First-principles data

Within HSE06, MnSc2GeO6 in R3 is found to have a maximum spin magnetic moment on a single atom of 4.545 μB.
CrAs3Se6S2 in C2/m was studied in rev-vdW-DF2, where its ΔHf equals -0.18 eV per atom.
Within r2SCAN, La4Zn2Ga in R-3m is found to have a ΔHf of -0.31 eV per atom.
WRu8 in I4/mmm was studied in vdW-DF3-opt1, where its N(E) within ~0.2 eV of EF equals 1.113 states/eV per atom.